SnPbSi4Ge6 (C2, No. 5) by mBEEF -> formation energy from the elements 0.10 eV/atom
(001) K2IrCl2Br4 surface (C2/m, No. 12), 5.8 Å thick layer by r2SCAN -> work function Φ 6.01 eV
HfCoGe2 (P4/nmm), Ti substituting for Hf, 1 in 8 by PBEsol -> ΔE_sub 0.33 eV
D022 VPd3 (I4/mmm), W substituting for V, 1 in 8 by HSEsol (remark: doubtful: the cell isn't fully relaxed) -> density of states within about 0.4 eV of the Fermi energy 0.431 states/eV per atom, spin polarization around the Fermi energy 6.93 %, M_tot per cell 13.62 Bohr magnetons, highest spin moment of any atom 2.080 Bohr magnetons
Pt3Se4Te2 (Cm, No. 8), freestanding sheet, 1-layer slab by rVV10 (remark: doubtful) -> conduction band minimum below the vacuum level 4.18 eV
K3NaP2O6F2 (P-3m1), neutral P interstitial, 42-atom cell, from the pure elements by PBEsol -> E_form 4.28 eV
CoPTe (P2_1/c, No. 14) by r2SCAN -> unit-cell edge length a 6.070 Å, cell parameter along the b axis 5.825 Å, c lattice constant 6.021 Å, theoretical density 7.050 g/cm³, mean NN distance 2.332 Å, conventional unit cell angle β 105.7 deg
(10-10) LaIr surface (P6_3/mmc, No. 194), 11.5 Å thick layer by r²SCAN+SOC -> work function Φ 2.08 eV
Hf2Pt2S3Se5 (Cm, No. 8) by r²SCAN+D3(BJ) (remark: doubtful) -> electron effective mass m* 0.36 m_e
HgGa2S2Se2 (C2, No. 5), neutral Li at an interstitial site, 35-atom supercell, referenced to the pure elements by PET-OMat-S (machine-learned potential) -> E_form -1.76 eV
(311) Pd2P surface (Fm-3m, No. 225), 8.5 Å thick layer by HSE06 -> theoretical VBM–CBM gap 0.00 eV
(010) Ba3Ge4 surface (Immm, No. 71), 5.0 Å thick layer by HISS -> theoretical VBM–CBM gap 0.00 eV